{"formula": "Y₂HfO₅", "sg": "No. 63", "xc": "r2SCAN", "lattice constant a [Å]": 4.085, "lattice constant b [Å]": 11.18, "lattice constant c [Å]": 10.81, "density [g/cm³]": 5.872, "mean distance to the nearest neighbour [Å]": 2.107, "shortest distance from Hf to its first shell of neighbours [Å]": 2.010}
{"formula": "A15 Nb₃Al", "case": "at 3 GPa", "xc": "HSE06", "calculated band gap [eV]": 0.0, "experiment": "Nb3Al (Pm-3n) at ambient pressure: band gap = 0 eV (a metal, no gap)"}